Calculated properties

Hf₁₂Al₄C₉ [P-31m, No. 162]; DFT-r2SCAN; shear modulus μ: 102 GPa; Young's modulus E: 256 GPa
ZrAuIn [F-43m, No. 216]; DFT-r2SCAN; shear modulus μ: 56 GPa; Young's modulus E: 145 GPa
Pr3Ta3N8 [P21/c]; DFT-r2SCAN; shear modulus μ: 88 GPa; Young's modulus E: 231 GPa
Zn₂Ge₂As₃P [C2, No. 5]; DFT-r2SCAN; shear modulus μ: 47 GPa; Young's modulus E: 115 GPa
MgNiPt₄Zn₄ [P-1, No. 2]; DFT-r2SCAN; shear modulus μ: 66 GPa; Young's modulus E: 177 GPa
Zr₃Rh₂CuSn₃ [Imm2, No. 44]; DFT-r2SCAN; shear modulus μ: 50 GPa; Young's modulus E: 134 GPa
Y₃W₂SbO₁₂ [P2, No. 3]; DFT-r2SCAN; shear modulus μ: 65 GPa; Young's modulus E: 169 GPa
CsMgSiTe₃ [C2/m, No. 12]; r2SCAN+rVV10; shear modulus μ: 14 GPa; Young's modulus E: 35 GPa
copper(I) perrhenate [P2₁/c, No. 14]; r2SCAN+U+rVV10; shear modulus μ: 23 GPa; Young's modulus E: 62 GPa
LaW₄Mo₂N₉ [Amm2, No. 38]; DFT-r2SCAN; shear modulus μ: 105 GPa; Young's modulus E: 273 GPa
Hg5Cd12GeSe6S12 [P1]; r2SCAN+rVV10; shear modulus μ: 15 GPa; Young's modulus E: 40 GPa
BiAsO4 [I41/a]; r2SCAN+rVV10; shear modulus μ: 46 GPa; Young's modulus E: 125 GPa
Ba₄IrO₇ [C2, No. 5]; DFT-r2SCAN; shear modulus μ: 36 GPa; Young's modulus E: 95 GPa
Lu7ScHf6N14 [R-3]; DFT-r2SCAN; shear modulus μ: 176 GPa; Young's modulus E: 421 GPa
Nb₂AuB₃ [Cmcm, No. 63]; DFT-r2SCAN; shear modulus μ: 128 GPa; Young's modulus E: 326 GPa
Ir2ZnAl [Fm-3m]; DFT-r2SCAN; shear modulus μ: 124 GPa; Young's modulus E: 319 GPa
Co₂Mn₄O₁₁ [P-1, No. 2]; DFT-r2SCAN; shear modulus μ: 140 GPa; Young's modulus E: 348 GPa
Sr₂Al₂Ge₂Te [R-3m, No. 166]; DFT-r2SCAN; shear modulus μ: 36 GPa; Young's modulus E: 88 GPa
WTeSe [Pnnm]; DFT-r2SCAN; shear modulus μ: 23 GPa; Young's modulus E: 56 GPa
TiTa₂B₆ [P6/mmm, No. 191]; DFT-r2SCAN; shear modulus μ: 243 GPa; Young's modulus E: 574 GPa
CdBe₃Te₄ [I-42m, No. 121]; r2SCAN+rVV10; shear modulus μ: 31 GPa; Young's modulus E: 78 GPa
TeS [P3₂21, No. 154]; r2SCAN+rVV10; shear modulus μ: 11 GPa; Young's modulus E: 28 GPa
CeCu3Mn4O12 [Im-3]; DFT-r2SCAN; shear modulus μ: 102 GPa; Young's modulus E: 262 GPa
BaB₄N₅H [P2₁/c, No. 14]; DFT-r2SCAN; shear modulus μ: 27 GPa; Young's modulus E: 69 GPa
MgNiAs [F-43m]; r2SCAN+rVV10; shear modulus μ: 45 GPa; Young's modulus E: 119 GPa
Hf2GeSi3 [Amm2]; DFT-r2SCAN; shear modulus μ: 95 GPa; Young's modulus E: 229 GPa
SnTaS₂ [R-3m, No. 166]; r2SCAN+rVV10; shear modulus μ: 31 GPa; Young's modulus E: 79 GPa
KBa₂NbO₄(O₂) [Pnma, No. 62]; DFT-r2SCAN; shear modulus μ: 22 GPa; Young's modulus E: 60 GPa
CdBeTe₂ [Pna2₁, No. 33]; r2SCAN+rVV10; shear modulus μ: 24 GPa; Young's modulus E: 62 GPa
Ba₃Nb₈O₁₁F₂ [I4/mmm, No. 139]; DFT-r2SCAN; shear modulus μ: 76 GPa; Young's modulus E: 195 GPa
In₂GaAlAs₄ [Pc, No. 7]; DFT-r2SCAN; shear modulus μ: 36 GPa; Young's modulus E: 91 GPa
chromium phosphate [Pnma, No. 62]; DFT-r2SCAN; shear modulus μ: 85 GPa; Young's modulus E: 210 GPa